At the r2SCAN+rVV10 level, Ba2GeSe5 (P21/c, #14) shows a distance to the next valence band of 0.00 eV.

According to r2SCAN, PdPtAl3 intermetallic (P3m1, #156) has an interband ε2 (0.5 eV) of 18, an interband ε2 (0.75 eV) of 14, an interband ε2 (1 eV) of 14, an interband ε2 (1.25 eV) of 11, an interband ε2 (1.5 eV) of 9.8 and an interband ε2 (2 eV) of 16.

At the r2SCAN level, InBS2 (R-3m) shows a quadrupole coupling size (B) of 0.504 MHz and a highest NQR line (B) of 0.263 MHz.

At the r2SCAN level, Ni4RhCu4 intermetallic (I4/mmm, #139) (remark: metallic, and in good metals electrons carry most of the heat) shows a bulk over shear modulus of 2.66, a longitudinal sound speed of 5.43 km/s, a transverse sound speed of 2.72 km/s, a mean sound speed of 3.05 km/s, a Debye temperature of 404 K and a minimum lattice thermal conductivity of 1.2 W/(m K).

At the HSE06 level, the strontium chromium fluoride SrCrF6 (Fm-3m, #225) shows a sizes of the largest moments within atomic spheres (Cr) of 1.63 μB.

At the r2SCAN+rVV10 shifted to the HSE06 gap level, BaRe2O8 (P-3m1) shows a refractive index at long wavelengths of 1.88, an electronic permittivity of 3.54, a refractive index at 589 nm of 1.92, a birefringence at long wavelengths of 0.002, a birefringence at 589 nm of 0.001 and a Abbe number of 31.

At the r2SCAN level, CsCl-type YbCd shows an interband ε2 (0.5 eV) of 90, an interband ε2 (0.75 eV) of 54, an interband ε2 (1 eV) of 36, an interband ε2 (1.25 eV) of 16, an interband ε2 (1.5 eV) of 8.6 and an interband ε2 (2 eV) of 8.8.

According to r2SCAN, the magnesium manganese arsenide MgMnAs (P4/nmm, #129) has a volume of 17.3 Å³ per atom.

According to r2SCAN, rock-salt lanthanum monoxide has a plasma frequency of 6.75 eV, a rms Fermi velocity of 7.60 ×10⁵ m/s and a resistivity times mean free path of 8.77 ×10⁻¹⁶ Ω m².

According to r2SCAN, MnRh2Ir8 intermetallic (C2/m, #12) has a nearest neighbours (Ir–Ir) of 2.68 Å, a nearest neighbours (Mn–Ir) of 2.70 Å and a nearest neighbours (Rh–Ir) of 2.70 Å.

According to r2SCAN, Sr2Pt3AuZn4 intermetallic (P-4m2, #115) has a states at Fermi level with spin-orbit coupling of 0.36 per eV per atom.

At the r2SCAN level, Sc4Pt3In intermetallic (P4/mmm, #123) shows a colour CIELAB (L*) of 65, a colour CIELAB (a*) of 12, a colour CIELAB (b*) of 10 and a colour CIELAB (C*) of 16.